Computed values

a-SiO2 slab with 4.1 surface OH per nm², reaction [C2H3O2]* + HfCp2Cl2 → Cl* + [C2H3O2]Hf(C5H5)2Cl (HfCp2Cl2 = dichlorobis(cyclopentadienyl)hafnium) at a full inhibitor layer of acetic acid (bound by AcOH + OH* → C2H3O2* + H2O; 3.4 per nm²), less one molecule per cell,, 1.45 nm² cell
functional: r2SCAN+rVV10
remark: one patch of a glass that a learned potential made; the slab has a lower form
reacting Hf–O bond distance at the saddle point: 2.19 Å
reacting Cl–Si bond distance at the saddle point: 2.16 Å
reacting Hf–Cl bond distance at the saddle point: 2.96 Å
reacting O–Si bond distance at the saddle point: 2.26 Å